2H-aluminium nitride(11-20) surface (9.3 Å thick layer) was studied in HSE06@PBE, where its calculated band gap Eg equals 4.29 eV. Experimentally, bulk AlN (2H, P63mc) has a band gap of 6.2 eV (direct).
Within PBE, molybdenum mononitride (MoN) (P63/mmc, #194) is found to have a density of states N(E) averaged over approximately EF ± 0.4 eV of 0.428 states/eV per atom.
GeSc2SeTe3(010) surface (Imm2, #44) (14.5 Å thick layer) was studied in r²SCAN, where its CBM depth below vacuum equals 4.17 eV.
A neutral Li(Ti) center (site 2 of 2) in LiTi3S6 (P-3m1, #164) (cell size N_atoms = 30) was studied in PBE+D3(BJ), where its density of states N(E) averaged over approximately EF ± 0.4 eV equals 0.309 states/eV per atom.
Within PBE, a neutral V(Ga) center (site 2 of 3) in Y2CoGa8 (P4/mmm, #123) (cell size N_atoms = 33) is found to have an average outward breathing displacement of the defect's nearest neighbours of -0.031 angstrom and a maximum change in position of a host atom of 0.143 angstrom.
Within revPBE, Ag2BrI(100) surface (C2/m, #12) (19.2 Å thick layer) (remark: doubtful: it includes the strain energy of another functional's geometry) is found to have a surface energy of 0.03 J m-2.
KRbHg7 (P3m1, #156) was studied in LDA (VWN) (remark: doubtful: it includes the strain energy of another functional's geometry), where its formation energy referenced to the P-3m1 phases of Rb2Hg7 and K2Hg7 equals 1.216 meV/atom.
A (110) slab of wolfram (W) (Im-3m, #229) (17.9 Å thick layer) was studied in RPBE (remark: doubtful: it includes the strain energy of another functional's geometry), where its surface energy equals 3.04 J m-2. Experiment gives W (Im-3m) a mean surface energy of 2.9 J/m² (crystal-vapor).
Within PBE+D3(BJ), a sheet of WMoTe4 (Pmn21) (2 layers) is found to have a cleaving energy of 0.59 J m-2.
WMoSi4(010) surface (Pmmn, #59) (7.9 Å thick layer) was studied in PBE, where its nearest-neighbor distance averaged over all atoms equals 2.546 angstrom, its film thickness (nucleus to nucleus) equals 6.342 angstrom and its shortest nearest-neighbor distance equals 2.534 angstrom.
Zn4TeS3 (P-43m, #215) was studied in r²SCAN, where its highest Γ-point phonon frequency of the simulation cell equals 291.5 cm⁻¹ and its formation energy referenced to the F-43m phases of ZnTe and ZnS equals 55.35 meV/atom.
Pb5S3SeTe(11-20) surface (R3m, #160) (8.6 Å thick layer) was studied in r²SCAN, where its calculated band gap Eg equals 1.45 eV.
Within r²SCAN, Sr3CaHf2Sn2O12 (P-4, #81) (remark: doubtful: it includes the strain energy of another functional's geometry) is found to have a formation energy referenced to the I4/m phases of Sr2HfSnO6 and Ca2HfSnO6 of 3.868 meV/atom.
A neutral O vacancy (site 3 of 3) in ZnSiO3 (C2/m) (30-atom cell) was studied in PBEsol (remark: doubtful: the result may have an error that comes from the set-up or the analysis), where its average outward breathing displacement of the defect's nearest neighbours equals -0.199 angstrom.
Al2PAs(100) surface (P-4m2, #115) (13.9 Å thick layer) was studied in PET-MAD-S 1.6 (machine-learned potential), where its surface energy equals 0.91 J m-2.
Within AM05, Ca4Si5Ge3 (R3m, #160) is found to have a density of states N(E) averaged over approximately EF ± 0.4 eV of 0.273 states/eV per atom.
MgZnSn2O6 (R3, #146) was studied in PBEsol, where its formation energy from the elements equals -1.87 eV per atom.
Within r²SCAN, RuNiSi4(101) surface (P4/mmm, #123) (15.9 Å thick layer) is found to have a nearest-neighbor distance averaged over all atoms of 2.307 angstrom and a film thickness (nucleus to nucleus) of 13.91 angstrom.
Within PBE, a neutral Si(i) center in SrAg2Si2 (I4/mmm, #139) (cell size N_atoms = 25) is found to have a density of states N(E) averaged over approximately EF ± 0.4 eV of 0.253 states/eV per atom.
Within PBE+D3(BJ), a Cl(S) center (site 4 of 4) in W3ReS8 (Pmm2, #25) (dopant: Cl, 12.5%) is found to have a lattice constant a of 3.119 angstrom, a unit-cell edge length b of 12.54 angstrom, a lattice parameter c of 5.444 angstrom, an average distance from the dopant site to its 3 nearest neighbors of 2.691 angstrom and a relative change in volume per atom of 2.406 %.
hexagonal close-packed elemental ruthenium was studied in PBEsol, where its density of states N(E) averaged over approximately EF ± 0.4 eV equals 0.766 states/eV per atom.
Within PBE, Li3Al2GaO6(10-10) surface (P31m, #157) (4.6 Å thick layer) is found to have a CBM depth below vacuum of 3.77 eV.
Within PET-MAD-S 1.6 (machine-learned potential), the (11-20) surface of InAlPAs (R3m) (6.1 Å film) is found to have a surface energy of 0.77 J m-2.
Within SevenNet-0 (machine-learned potential), a neutral Ge(Sn) center (site 1 of 2) in Sn2GeSi3N8 (Pm, #6) (28-atom supercell, referenced to the pure elements) is found to have a formation energy of -1.26 eV.